Calculations on a neutral missing tellurium atom (next to 4 Zn) in MgS3TeZn3 (P3m1) (48-atom cell) with HSE06 yield a calculated largest spacing between adjacent energy levels near the Fermi level of 1.043 eV and a calculated gap between the highest occupied and lowest unoccupied levels of 1.043 eV.